Simulation summary

crystal, space group, system, functional, remark, result
Mg₅Pd, "P4/mmm, #123", "neutral magnesium-on-palladium antisite (Mg_Pd), 24-atom cell", HSE, -, N(E) within ~0.4 eV of EF 0.335 states/eV per atom
V₄Au₂CN, "P3̄m1, #164", "silicon dopant on a carbon site (Si_C), 1 in 4", HSE03, -, N(E) within ~0.4 eV of EF 0.580 states/eV per atom
Y₄RuIr₂, "R3̄m, #166", "neutral hydrogen interstitial (Hᵢ), 28-atom cell", HSE12s, -, N(E) within ~0.4 eV of EF 0.434 states/eV per atom
SrZn3Ga, I4mm, -, vdW-DF2, -, N(E) within ~0.4 eV of EF 0.442 states/eV per atom
La₅Si₂Te, "Fmmm, #69", "neutral vacant lanthanum site (Va_La) (site 2 of 3), 32-atom cell", SCAN+rVV10, -, N(E) within ~0.4 eV of EF 0.947 states/eV per atom
Cu₇Ge, "Fm3̄m, #225", "antimony dopant on a germanium site (Sb_Ge), 1 in 4", r2SCAN+SOC, doubtful, N(E) within ~0.4 eV of EF 0.297 states/eV per atom
MgRuNiGa, "F4̄3m, #216", -, GGA-PBEsol, -, N(E) within ~0.4 eV of EF 0.456 states/eV per atom
NbGeC2, P3m1, "Ta substituting for Nb (site 2 of 4), 25% Ta", r²SCAN, -, N(E) within ~0.4 eV of EF 0.291 states/eV per atom
Nb2MoReSe8, Pmm2, "neutral Re-on-Se antisite (site 2 of 4), 24-atom cell", HSE, -, N(E) within ~0.4 eV of EF 0.226 states/eV per atom
NbCo4Au, F-43m, -, r²SCAN, -, N(E) within ~0.4 eV of EF 0.995 states/eV per atom; spin polarization near the Fermi level -52.94 %; largest local magnetic moment (spin contribution) 1.812 Bohr magnetons
Nb5Te4, I4/m, "Cd substituting for Nb (12-fold site), 1 in 15", HSEsol, -, N(E) within ~0.4 eV of EF 0.503 states/eV per atom
Zr3TiAs4, P3m1, "neutral Ti vacancy, 32-atom cell", r2SCAN+D3(BJ), -, N(E) within ~0.4 eV of EF 0.412 states/eV per atom
Fe11Si5, Pm-3m, "Sb substituting for Si (site 2 of 3), 1 in 10", HSE, -, N(E) within ~0.4 eV of EF 0.410 states/eV per atom; cell spin magnetic moment 50.51 Bohr magnetons; largest local magnetic moment (spin contribution) 2.974 Bohr magnetons
Nb₂W₃Si₃C₈, "P3m1, #156", -, GGA-PBEsol, -, N(E) within ~0.4 eV of EF 0.471 states/eV per atom
δ-AuSn, "P6₃/mmc, #194", -, mBEEF, -, N(E) within ~0.4 eV of EF 0.330 states/eV per atom
Ta2VRh, P42/mmc, "W substituting for Ta, 1 in 16", GGA-PBEsol, -, N(E) within ~0.4 eV of EF 0.916 states/eV per atom
BaGa₂Si₂, "Cmcm, #63", "neutral oxygen interstitial (Oᵢ), 30-atom cell", GGA-PBEsol, -, N(E) within ~0.4 eV of EF 0.186 states/eV per atom
Mg2AuGa2, C2/m, "Cu substituting for Au, 1 in 6", r²SCAN, -, N(E) within ~0.4 eV of EF 0.283 states/eV per atom
Ru₂Si, "Pnma, #62", "iron dopant on a silicon site (Fe_Si), 1 in 8", TASK, -, N(E) within ~0.4 eV of EF 0.712 states/eV per atom
YZr11, P6/mmm, "neutral Zr vacancy (next to 2 Y and 10 Zr), 36-atom cell", GGA-PBEsol, -, N(E) within ~0.4 eV of EF 1.303 states/eV per atom
Rh₆BSn₄, "P6₃/mmc, #194", -, r2SCAN+SOC, -, N(E) within ~0.4 eV of EF 0.258 states/eV per atom
W5Mo7, P2/m, "V substituting for Mo (site 4 of 4), 1 in 14", r2SCAN+rVV10, -, N(E) within ~0.4 eV of EF 0.493 states/eV per atom
Sc₂IrCrO₈, "Cmmm, #65", "neutral chromium-on-scandium antisite (Cr_Sc), 24-atom cell", DFT-LDA, -, N(E) within ~0.4 eV of EF 0.577 states/eV per atom; spin polarization near the Fermi level 27.60 %; cell spin magnetic moment 3.925 Bohr magnetons; largest local magnetic moment (spin contribution) 1.681 Bohr magnetons
Ti₃VC₂N₂, "P4/mmm, #123", "tin dopant on a vanadium site (Sn_V), 1 in 4", r2SCAN+SOC, -, N(E) within ~0.4 eV of EF 0.399 states/eV per atom